First-principles data

| formula | system | method | shortest Pd–O interatomic distance [angstrom] |
|---|---|---|---|
| single Pd atom on unsupported 1H-phase MoTe2 monolayer with one substitutional O at an upper-face Te site | as adsorbed, incident from above | r2SCAN+rVV10 | 2.46 |